Simulation summary

formula & symmetry & case & theory & remark & result \\
\hline
Al2Co3NiPt4 & Amm2, orthorhombic & - & DFT (LDA) & - & DOS within ~0.4 eV of E_F 1.113 states/eV per atom; near-E_F spin polarization -50.05 %; max. atomic spin moment m_s 1.609 μ_B \\
BaMn2Ge2 & I4/mmm & Y substituting for Ba, 1 in 5 & DFT-r2SCAN & doubtful: it relaxed to a cell whose proportions differ from the given one's by over 8% & DOS within ~0.4 eV of E_F 0.354 states/eV per atom; near-E_F spin polarization 6.01 %; net spin magnetization integrated over the cell 40.63 μ_B; max. atomic spin moment m_s 4.165 μ_B \\
Co5Rh4 & I4/mmm, tetragonal & - & BEEF-vdW & - & DOS within ~0.4 eV of E_F 1.422 states/eV per atom; near-E_F spin polarization -27.41 %; max. atomic spin moment m_s 1.788 μ_B \\
Bi2LaPd & C2/m, monoclinic & - & DFT-r2SCAN & - & DOS within ~0.4 eV of E_F 0.546 states/eV per atom \\
NbPd6Ta & P-6m2, hexagonal & - & LDA (VWN) & - & DOS within ~0.4 eV of E_F 0.515 states/eV per atom \\
Co2Pt & Pnma, orthorhombic & - & DFT (LDA) & - & DOS within ~0.4 eV of E_F 1.214 states/eV per atom; near-E_F spin polarization -46.87 %; max. atomic spin moment m_s 1.700 μ_B \\
Al3Pd & Pnma, orthorhombic & Sn_Al (9-fold site), 1/24 substitution & DFT-r2SCAN & - & DOS within ~0.4 eV of E_F 0.244 states/eV per atom \\
1T-vanadium diselenide & - & Ta_V, 1/9 substitution & r2SCAN+D3(BJ) & - & DOS within ~0.4 eV of E_F 0.484 states/eV per atom; near-E_F spin polarization 76.15 %; net spin magnetization integrated over the cell 9.521 μ_B; max. atomic spin moment m_s 1.412 μ_B \\
FeNbRu2 & P4/mmm, tetragonal & neutral V_Ru, calculated in a cell of 32 atoms & DFT (LDA) & - & DOS within ~0.4 eV of E_F 0.989 states/eV per atom; near-E_F spin polarization -27.70 %; net spin magnetization integrated over the cell 29.34 μ_B; max. atomic spin moment m_s 2.930 μ_B \\
GeHfPt & P31m, trigonal & Pd_Pt, 1/9 substitution & DFT-HSE06 & - & DOS within ~0.4 eV of E_F 0.275 states/eV per atom \\
AgCu4Ga3Y2 & P-4m2, tetragonal & neutral Ga_Y, calculated in a cell of 30 atoms & DFT-PBEsol & - & DOS within ~0.4 eV of E_F 0.497 states/eV per atom \\
Mg2LaSi2 & P4/mmm & neutral Si interstitial, 40-atom cell & DFT-r2SCAN & - & DOS within ~0.4 eV of E_F 0.317 states/eV per atom \\